Calculated properties

According to HISS, V_O in a-In-Ga-Zn-O (In:Ga:Zn = 5:1:6) (162-atom sample no. 6, Fermi level at the conduction band minimum, against ½O2) (remark: a learned potential made the glass; not checked against measurements) has a lowest formation energy plus long-range migration barrier (charge +2) of 4.05 eV.